{"compound": "β-KrF2", "space_group": "P42/mnm, tetragonal", "system": "at 1 GPa", "method": "BEEF-vdW", "cell volume per atom [Å3/atom]": 20.9}
{"compound": "orthorhombic titanium gallium carbide (Ti3GaC)", "space_group": "Cmcm, orthorhombic", "method": "HSE", "theoretical bandgap energy [eV]": 0.00}
{"compound": "ScPOTeSe2", "space_group": "P1", "method": "r²SCAN", "harmonic mean of the directional hole effective masses [m0]": 0.790}
{"compound": "hexagonal Y2CN2O2", "space_group": "P63/mmc, hexagonal", "system": "+2.25% uniaxial strain along [0001], other dimensions held", "method": "r²SCAN", "ε(0)": 11.9}
{"compound": "rhombohedral YAlCO", "space_group": "R-3m, rhombohedral", "method": "r²SCAN", "harmonic mean of the directional hole effective masses [m0]": 0.406}
{"compound": "orthorhombic niobium tungsten titanium carbide (NbW2TiC4)", "space_group": "Cmm2, orthorhombic", "method": "GGA-PBEsol", "cell volume per atom [Å3/atom]": 10.6}
{"compound": "monoclinic ordered Cd0.5Hg0.5Se0.25S0.5Te0.25", "space_group": "Pm, monoclinic", "method": "TPSSh", "theoretical bandgap energy [eV]": 0.49}
{"compound": "Ti3RuZn4", "space_group": "P4/mmm", "method": "OFR2", "DOS within ~0.2 eV of EF [states/eV per atom]": 0.862}
{"compound": "ZrNiAgAl", "space_group": "P-3m1", "method": "r²SCAN", "D_calc [g/cm3]": 7.160, "mean NN distance [Å]": 2.551, "lattice parameter a [Å]": 4.275, "unit-cell parameter c [Å]": 8.347, "mean bond length between the Ag site and its 11 nearest neighbours [Å]": 2.824}
{"compound": "monoclinic CaGa2S2Te2", "space_group": "C2, monoclinic", "method": "rVV10", "theoretical bandgap energy [eV]": 2.11}
{"compound": "rhombohedral palladium indium oxide (PdInO2)", "space_group": "R-3m, rhombohedral", "method": "GGA-PBEsol", "compression modulus [GPa]": 143}
{"compound": "SrNiZn2", "space_group": "R3m", "method": "DFT-LDA", "DOS within ~0.2 eV of EF [states/eV per atom]": 0.552, "average electron speed at the Fermi level [10⁵ m/s]": 5.597}
{"compound": "tetragonal strontium nickel gallium germanide (Sr2Ni2GaGe)", "space_group": "P4mm, tetragonal", "method": "r²SCAN", "lowest optical-branch frequency at the BZ center (negative for an imaginary mode) [cm-1]": 37.88}
{"compound": "rhombohedral sodium cerium sulfide (NaCeS2)", "space_group": "R-3m, rhombohedral", "system": "on the lattice of NaCeSe2", "method": "r²SCAN", "net magnetic moment μ [Bohr magnetons per atom]": 0.25}
{"compound": "trigonal Mg2Cd4S3Se3", "space_group": "P3m1, trigonal", "method": "HSE", "theoretical smallest direct gap [eV]": 2.046}
{"compound": "orthorhombic barium calcium fluoride (Ba2CaF6)", "space_group": "Immm, orthorhombic", "method": "GGA-PBEsol", "remark": "doubtful", "harmonic mean of the directional hole effective masses [m0]": 3.937}
{"compound": "orthorhombic Sc2S2Se", "space_group": "Immm, orthorhombic", "method": "mBJ", "electron band mass [m0]": 0.61}
{"compound": "tetragonal intermetallic Pd2Cu2Sn", "space_group": "I4mm, tetragonal", "method": "GGA-PBEsol", "cell volume per atom [Å3/atom]": 14.6}
{"compound": "tetragonal RbK2TeH", "space_group": "P4/mmm, tetragonal", "method": "AFQMC", "crystal binding energy relative to isolated atoms [eV/atom]": 2.280}
{"compound": "cubic lithium strontium iridium hydride (LiSrIrH6)", "space_group": "F-43m, cubic", "method": "r²SCAN", "lowest optical-branch frequency at the BZ center (negative for an imaginary mode) [cm-1]": 89.42, "ε∞ (isotropic average)": 3.649, "polarization-averaged long-wavelength refractive index": 1.910, "optical birefringence (extraordinary minus ordinary)": 0.000}
{"compound": "rhombohedral intermetallic LaPtNiZn", "space_group": "R3m, rhombohedral", "method": "GGA-PBEsol", "DOS within ~0.2 eV of EF [states/eV per atom]": 0.485, "average electron speed at the Fermi level [10⁵ m/s]": 4.370}
{"compound": "BeHgZnS3", "space_group": "Imm2", "system": "-1.5% biaxial strain in the (100) plane", "method": "r²SCAN+D4", "lowest optical-branch frequency at the BZ center (negative for an imaginary mode) [cm-1]": 31.43, "ε∞ (isotropic average)": 6.246, "polarization-averaged long-wavelength refractive index": 2.499}
{"compound": "monoclinic bismuth rhodium iodide (BiRhI6)", "space_group": "C2, monoclinic", "system": "-0.75% uniaxial strain along [100]", "method": "HSE06+D3(BJ)", "lowest optical-branch frequency at the BZ center (negative for an imaginary mode) [cm-1]": 21.38}
{"compound": "rhombohedral ordered Mg0.4Cd0.6S", "space_group": "R-3m, rhombohedral", "system": "-1% biaxial strain in the (10-10) plane", "method": "PET-OMAD-S+D3(BJ) (machine-learned potential)", "E_strained − E_unstrained [meV per atom]": 1.787, "half-trace of the in-plane stress tensor (compression negative) [GPa]": -1.582}